First-principles data

rVV10 gives C₁₀Br₈N₂ [P2₁/c] (at p = 3 GPa) an electron effective mass of 1.48 m0.

PBEsol+D3 predicts that BaSr₂CaS₄ [Cmmm] (-3% (001) biaxial strain) (remark: doubtful) has an electron effective mass of 0.37 m0.

HISS gives C₂₀H₁₆Br₂ [P1̄] (+0.75% (001) biaxial strain) an electron effective mass of 1.71 m0.

mBJ gives AgZn2GaS4 [Ama2] an electron effective mass of 0.27 m0.

DFT-PBEsol gives chalcopyrite copper aluminum disulfide an electron effective mass of 0.20 m0. In the lab, it shows an electron mass of 0.12 m_e (single crystal, exciton reflectivity analysis).

SCAN predicts that gallium antimonate [C2/m] has an electron effective mass of 0.25 m0.

rSCAN gives magnesium pyroarsenate [P1̄] an electron effective mass of 0.43 m0.

DFT (r2SCAN) gives Ti₂GeSiO₈ [I4̄] (in the Zr₂GeSiO₈ lattice) (remark: doubtful) an electron effective mass of 2.52 m0.

vdW-DF-C09 gives Mg₃HgZnTe₅ [R3m] an electron effective mass of 0.10 m0.

WC predicts that Li₂Ba₂AsBi [P6̄m2] (remark: doubtful) has an electron effective mass of 0.14 m0.

r²SCAN+D3(BJ) gives Mg2SOCl2 [C2] (remark: doubtful) an electron effective mass of 0.49 m0.

hybrid DFT (HSE06) predicts that Ag₂MnSiSSe₃ [Cm] has an electron effective mass of 0.24 m0.

DFT (LDA) gives MgCd₅ZnTe₇ [R3m] an electron effective mass of 0.06 m0.

sX-LDA predicts that CaSiF6 [R-3] has an electron effective mass of 0.57 m0.

HSE06+D3(BJ) gives Al2B4N3As3 [Amm2] (on the lattice of Ga2B4N3As3) an electron effective mass of 0.46 m0.

DFT-PBEsol predicts that 1:2 ordered perovskite barium magnesium tantalate (at p = 3 GPa) has an electron effective mass of 0.66 m0.

r²SCAN+D3(BJ) gives CH7P7O4 [Pc] (+2% biaxial strain in the (100) plane, other dimensions held) an electron effective mass of 2.50 m0.

vdW-DF2 predicts that Nb₂Rh₂GaBi [I4̄2d] (remark: doubtful) has an electron effective mass of 0.24 m0.

HLE17 predicts that Li₂Bi₂ZrO₄Se₂ [I4/mmm] has an electron effective mass of 0.35 m0.

r²SCAN+D3(BJ)-ATM gives C₂₄H₂₀Si [P4̄2₁c] (-1% (110) biaxial strain) an electron effective mass of 1.84 m0.

PBEsol+D3(BJ) predicts that CClN [Pmmn] (at p = 1.5 GPa) has an electron effective mass of 0.79 m0.

DFT-PBEsol gives Ag₂InF₅ [Cmcm] (+1% (010) biaxial strain) an electron effective mass of 0.48 m0.

DFT (r2SCAN) gives Mg4SiGe3N8 [P-4] an electron effective mass of 0.28 m0.

rVV10 predicts that C₂H₄N₂O₂ [P2₁/c] has an electron effective mass of 1.31 m0.

DFT-PBEsol gives Cu₂ZnO₄ [I4₁/a] (-1.2% (001) biaxial strain) (remark: doubtful) an electron effective mass of 2.14 m0.

DFT-PBEsol gives BeCu2GeS4 [I-4] an electron effective mass of 0.38 m0.

rVV10 predicts that C₅H₅NO₃S [P2₁/c] (at p = 3 GPa) has an electron effective mass of 1.83 m0.

r²SCAN+D3(BJ)-ATM gives C₁₈H₁₄O₂S₂ [P1̄] (at p = 4 GPa) (remark: doubtful) an electron effective mass of 0.91 m0.

DFT-PBEsol predicts that a two-dimensional (2D) nanosheet of BiSb₃SeTe₅ has an electron effective mass of 0.09 m0.

hybrid DFT (HSE06) gives AgAsF₄ [P4/mmm] an electron effective mass of 0.51 m0.

r²SCAN+D3(BJ) predicts that CaAu₂GeS₂Se₂ [C2] (-2.4% (100) biaxial strain) has an electron effective mass of 0.29 m0.

GLLB-SC predicts that cristobalite-type germanium dioxide [P4₁2₁2] has an electron effective mass of 0.51 m0.